## alpha-gallium nitride, pair made of a S-on-N substitution and a Mn-on-Ga substitution, net spin 3 μB at charge +2 and 4 μB at charge +1
HISS results
remark: the pair isn't bound at some charges; such values missed their lab check
vertical transition energy for radiative electron capture, initial charge state +2: 3.16 eV
Franck-Condon photoionization energy for hole release from charge +2: 0.90 eV